Calculated properties

Within DFT-PBEsol, Cu2GeS2Te (space group Imm2) (+1% uniaxial strain along [010]) is found to have a strain-induced change in total energy of 0.608 meV per atom and a σ (uniaxial, tension positive) of 0.955 GPa.
Within DFT (LDA), tetragonal AgNiGaAl (space group P4mm, #99) is found to have a formation enthalpy of -0.29 eV atom⁻¹.
trigonal Cu2Sn3 (space group P-3m1, #164) was studied in r2SCAN-L, where its computed bandgap equals 0.00 eV.
triclinic Ga3SeS2 (space group P-1, #2) was studied in DFT (LDA), where its cell volume per atom equals 21.8 A^3/atom.
tetragonal Mg6NiPtPd4 (space group I4/mmm, #139) (uniaxially strained by -1.6% along [001]) was studied in DFT-PBEsol, where its mean density of states in a window of roughly ±0.4 eV centred on E_F equals 0.314 states/eV per atom, its strain-induced change in total energy equals 0.815 meV per atom and its σ (uniaxial, tension positive) equals -0.898 GPa.
Within SevenNet-l3i5 (machine-learned potential), stannite Ag2CoSnS4 (under biaxial strain of -1.6% in the (100) plane) is found to have a cell volume per atom of 22.8 A^3/atom.
monoclinic LiS2 (space group P21/c, #14) was studied in hybrid DFT (HSE06) (remark: without LO-TO splitting), where its highest optical phonon frequency at Γ equals 624 cm⁻¹.
Within DFT (r2SCAN), tetragonal Na2GeMoN4 (space group I-4, #82) is found to have a computed min. direct gap of 2.296 eV.
Within PBEsol+DMFT, tetragonal ZrPt2Ni (space group P4/mmm, #123) is found to have a maximum long-time d-shell magnetic moment in the paramagnetic phase of 0.035 μB, a highest instantaneous on-site magnetic moment of the d electrons of 1.010 μB and a m*/m_band of 1.168.
tetragonal Nb3B2 (space group P4/mbm, #127) was studied in AM05 (remark: doubtful: it includes the strain energy of another functional's geometry), where its formation enthalpy equals -0.72 eV atom⁻¹.
cubic CeAu2Mg (space group Fm-3m, #225) was studied in DFT-PBEsol, where its formation enthalpy equals -0.62 eV atom⁻¹.
γ-TiCu ((100) in-plane biaxial strain of +2.4%, no out-of-plane cell relaxation) was studied in EAM (force field), where its wavenumber of the lowest-lying optical phonon at the Brillouin zone centre (negative if imaginary) equals 152.4 cm⁻¹.
tetragonal HfPt2Au (space group P4/mmm, #123) was studied in DFT (LDA), where its mean density of states in a window of roughly ±0.2 eV centred on E_F equals 1.050 states/eV per atom and its mean Fermi velocity ⟨v_F⟩ equals 2.160 10⁵ m/s.
tetragonal Pd3GeSi2 (space group P4/mmm, #123) was studied in TM, where its mean density of states in a window of roughly ±0.2 eV centred on E_F equals 0.392 states/eV per atom.
hexagonal Ag5Pd (space group P-62m, #189) was studied in r2SCAN+rVV10, where its formation enthalpy equals -0.04 eV atom⁻¹.
hexagonal CaBi (space group P63/mmc, #194) (under biaxial strain of -0.8% in the (0001) plane) was studied in PET-OMat-S (machine-learned potential), where its cell volume per atom equals 34.9 A^3/atom.
RuO4 (space group I-42m) (at 6 GPa) was studied in vdW-DF-C09, where its wavenumber of the lowest-lying optical phonon at the Brillouin zone centre (negative if imaginary) equals 170.6 cm⁻¹.
Ti3RuCu4 (space group P4/mmm) was studied in DFT-PBEsol, where its net spin moment equals 0.02 Bohr magnetons per atom.
cubic YLaPdCu (space group F-43m, #216) was studied in HISS, where its elastic constant C44 equals 15.86 GPa, its Voigt-Reuss-Hill Poisson ratio ν_VRH equals 0.363, its polycrystalline longitudinal elastic wave velocity v_l equals 3.720 km s⁻¹, its polycrystalline transverse sound velocity equals 1.727 km s⁻¹ and its Debye temperature from elastic wave velocities equals 202.3 K.
Within DFT-PBEsol, orthorhombic HfZrC2 (space group Pmmn, #59) is found to have a cell volume per atom of 12.5 A^3/atom.
Ni3In (space group Pm-3m) (+2% uniaxial strain along [110], other dimensions held) was studied in DFT-PBEsol, where its wavenumber of the lowest-lying optical phonon at the Brillouin zone centre (negative if imaginary) equals 121.3 cm⁻¹.
Within PET-OMat-S (machine-learned potential), orthorhombic VRh2Ir (space group Ama2, #40) is found to have a wavenumber of the lowest-lying optical phonon at the Brillouin zone centre (negative if imaginary) of 77.83 cm⁻¹.
trigonal CsGaNH (space group P3m1, #156) was studied in PET-OMat-S (machine-learned potential), where its Hill-averaged shear modulus G_H equals 41.42 GPa, its E_VRH equals 100.3 GPa, its elastic constant C11 equals 145.9 GPa, its elastic constant C12 equals 40.33 GPa, its elastic constant C13 equals 15.39 GPa and its elastic constant C33 equals 101.8 GPa.
tetragonal Ba2SrRuO6 (space group I4/m, #87) was studied in DFT (r2SCAN) (remark: not the ground state), where its cell parameter a equals 5.977 Å, its unit-cell parameter c equals 8.687 Å, its density equals 5.986 g/cm3, its average nearest-neighbour interatomic distance equals 2.135 Å, its shortest center-to-vertex distance in the Ru coordination polyhedron equals 1.906 Å and its distance from ruthenium to the furthest atom in its first coordination sphere equals 1.944 Å.